Formula, Case, Theory, Remark, Bond length O-Al [Å], Bond length O-W (to the adsorbate) [Å]
AlN(10-10) with one OH on each surface Al atom and one H on each surface N atom, "surface O atom (bonded to Al, and to W of the adsorbate; level with the adsorbate-free surface's top heavy atom) beside intact adsorbed WF6, surface coverage 1.08 nm⁻²", r2SCAN+rVV10, "the surface is metastable, as it has a lower form; partly dissociated, with a bond stretched by over 18%; at best metastable, as a reacted form is lower; a bond of the surface opens", 2.06, 1.81